Simulation summary

r2SCAN meta-GGA predicts that BiSb3S3Te3 (Imm2, no. 44) (at a pressure of 4 GPa) has a density of states within about 0.2 eV of the Fermi level of 0.469 states/eV per atom.

r2SCAN meta-GGA predicts that Zr2NiS4 (Cm, no. 8) (-1.5% uniaxial strain parallel to [010]) has a longest distance from Zr to its first shell of neighbours of 2.947 Å and a mean transverse strain of 0.358 %.

DFT (PBEsol) predicts that AuCd2AlTe4 (I-42m) has an elastic Debye temperature of 171.9 K.

rev-vdW-DF2 gives Zr2Pt3S3Se7 (P3m1, no. 156) a volume of 21.7 Å³/atom.

PET-OMat-S (machine-learned potential) gives Mo2IrCo5 (Amm2, no. 38) a shear modulus (Hill average) of 123.8 GPa, a Young's modulus (Hill average) of 317.4 GPa, a Poisson's ratio (Hill average) of 0.282, a longitudinal speed of sound in a polycrystal of 5.919 km/s, a transverse speed of sound in a polycrystal of 3.262 km/s and an elastic Debye temperature of 471.4 K.

HSE06 hybrid DFT predicts that strontium metatantalate (P-31m, no. 162) (+2.4% equibiaxial strain in (10-10), other strain components zero) has a computed band gap of 5.97 eV. Experiment gives unstrained SrTa2O6 (phase not stated) a band gap of 4.4 eV (powder).

DFT (PBEsol) predicts that Si3NbHf2N6 (P3m1, no. 156) has a volume of 9.5 Å³/atom.

DFT (PBEsol) gives CsCaClBr2 (Cmcm) a bulk modulus of 21 GPa.

DFT (PBEsol) predicts that BaSrRhPb (R3m, no. 160) has a density of states within about 0.2 eV of the Fermi level of 1.042 states/eV per atom.

r2SCAN meta-GGA gives PuRu (Pm-3m) (+0.8% uniaxial strain along [110]) (remark: doubtful) a lowest optical phonon at the zone centre (negative if imaginary) of 127.8 cm⁻¹.

r2SCAN meta-GGA gives Gd2CN2O2 (P-3m1, no. 164) (+1.5% equibiaxial strain in (0001), other strain components zero) (remark: doubtful) a mean electron effective mass of 3.78 m_e.

vdW-DF-cx predicts that AgNi2AlTe4 (I-42m, no. 121) (in the unit cell of AgZn2AlTe4) has a computed band gap of 0.00 eV.